| Crystal | Space group | System | Functional | Remark | Magnetic moment [μB/atom] |
|---|---|---|---|---|---|
| Mn4SiGe3 | R3 | -1.5% biaxial strain in the (11-20) plane | PBE | - | 0.91 |
| Co2Ni2Al3 | R-3m | - | PBE | - | 0.37 |
| CuMn5O8 | I-4m2 | - | PBE+U | - | 1.43 |
| Li2CoMn3O8 | R-3m | - | LDA | - | 0.57 |
| Li2MnO2 | P-3m1 | +1% uniaxial strain along [0001] | SCAN | - | 1.00 |
| Ca8MnSi2O14 | C2 | - | r²SCAN | - | 0.12 |
| CoV2RuO6 | R3 | +2% biaxial strain in the (0001) plane, other dimensions held | rSCAN | doubtful | 0.50 |
| CsCrCl3 | P63/mmc | - | LDA | - | 0.80 |
| Mn5FeSn2 | Amm2 | +1% uniaxial strain along [010] | PBEsol | - | 1.21 |
| Sc5Co2C7 | Cmmm | - | PBE | - | 0.00 |
| AgCo | P-6m2 | on the lattice of RhCo | PBEsol | - | 0.81 |
| TiW | P4/mmm | - | AM05 | doubtful | 0.00 |